DFT results

formula	space group	system	method	remark	result
LiSbTe2	R-3m	-3% biaxial strain in the (0001) plane	DFT (PBE)	-	strain energy 11.76 meV atom⁻¹; average of the two in-plane principal stresses (tension taken as positive) -2.269 GPa
Be4TiV	F-43m	+2.4% biaxial strain in the (110) plane	CHGNet 0.3.0 (machine-learned potential)	-	strain energy 8.826 meV atom⁻¹; average of the two in-plane principal stresses (tension taken as positive) 5.714 GPa
ordered W0.5Mo0.5O3	Amm2	+2% biaxial strain in the (001) plane, other dimensions held	DFT (PBE)	-	strain energy 11.49 meV atom⁻¹; average of the two in-plane principal stresses (tension taken as positive) 6.114 GPa
IrPd3Si4	Pm	+3% uniaxial strain along [001], other dimensions held	MACE-MPA-0 (machine-learned potential)	-	strain energy 9.849 meV atom⁻¹; σ (uniaxial, tension positive) 6.835 GPa
ordered In0.5Ga0.5N	Cm	+0.5% uniaxial strain along [001]	GFN1-xTB (tight binding)	-	strain energy 0.100 meV atom⁻¹; σ (uniaxial, tension positive) 0.438 GPa
HfSnS2Se2	-	ultrathin sheet, +1.5% uniaxial strain in its plane, at right angles to a shortest lattice vector	DFT (PBE)	-	strain energy 1.263 meV atom⁻¹; uniaxial stress (tension positive) 0.698 N/m
Pb3SnSeTe3	P4/mmm	-1% uniaxial strain along [110]	DFT (LDA)	-	strain energy 1.402 meV atom⁻¹; σ (uniaxial, tension positive) -1.507 GPa
B5P3As2	R3m	+1.5% uniaxial strain along [0001]	DFT (LDA)	-	strain energy 3.241 meV atom⁻¹; σ (uniaxial, tension positive) 5.683 GPa
ordered In0.5Ga0.5Se	R3m	+1.5% uniaxial strain along [1-100]	PET-OMAD-S+D3(BJ) (machine-learned potential)	-	strain energy 1.115 meV atom⁻¹; σ (uniaxial, tension positive) 0.955 GPa
anti-NiAs-type NbN	-	+0.5% biaxial strain in the (0001) plane	PET-OMat-S (machine-learned potential)	-	strain energy 1.111 meV atom⁻¹; average of the two in-plane principal stresses (tension taken as positive) 3.228 GPa
Ba2SrPbO	P4/mmm	+3.6% biaxial strain in the (001) plane	DFT (PBE)	doubtful	strain energy 13.04 meV atom⁻¹
Ba3ZrTi2O9	Cmm2	+1.6% biaxial strain in the (100) plane	PET-MAD-S 1.6 (machine-learned potential)	-	strain energy 5.560 meV atom⁻¹; average of the two in-plane principal stresses (tension taken as positive) 3.994 GPa